crystal	system	method	remark	result
otherwise H-covered Si(001) with a (2×1) reconstruction	reaction AsH3(g) → AsH2* + H* (dissociative adsorption) at the two atoms of one dimer (bare Si and bare Si), 2.36 nm² surface cell	rev-vdW-DF2//r2SCAN+rVV10	not checked against measurements	adsorption energy before reaction (negative if bound) -0.70 eV; overall reaction energy, from the separated reactants to the product -2.41 eV
α-cristobalite SiO2(101) slab with 4.9 single Si–OH groups per square nanometer of surface	reaction O-H* + AlHMe2 → O-AlMe2* + H2 (first ligand exchange), 1.63 nm² supercell	rev-vdW-DF2//r2SCAN+rVV10	not checked against measurements	reactant adsorption energy (negative if bound) -1.19 eV; reaction energy after byproduct desorption, relative to the separated reactants -2.03 eV; energy of the separated products relative to the separated reactants for the best site identified -2.33 eV; energy of the adsorbed products relative to the separated reactants, prior to desorption -2.09 eV; desorption energy E_des of the gaseous product 0.05 eV